underdense amorphous InGaZnO4 of density 5.53 g/cm³, O atom (bonded to 1 In, 1 Ga and 1 Zn; 3.26 Å from the defect) at an O vacancy (charge +2; the missing O was bonded to 1 In, 1 Ga and 1 Zn; nearest metals Zn at 2.4 Å, In at 2.5 Å, Ga at 2.7 Å, Zn at 3.0 Å and In at 3.2 Å) by r²SCAN (remark: such values missed their lab check; a learned potential made the glass) → ¹⁷O NMR quadrupolar coupling parameter C_Q 5.63 MHz, electric-field-gradient (EFG) asymmetry η 0.66